Simulation summary

Compound & Symmetry & System & Functional & Result \\
\hline
monoclinic vanadium platinum telluride (VPt2Te6) & C2/m & - & r²SCAN+rVV10 & volume 26 Å³/atom \\
Rb5PI2 & P4/mmm & at 2 GPa & PBE+D3 & volume 45 Å³/atom \\
monoclinic PtNiGeSi & P2_1/m & uniaxial strain ε = -1.5% along [010] & PBEsol & calculated band gap 0.0 eV \\
monoclinic magnesium manganese selenide (Mg2MnSe3) & C2/m & - & r2SCAN & largest spin moment on one atom 4.380 μB \\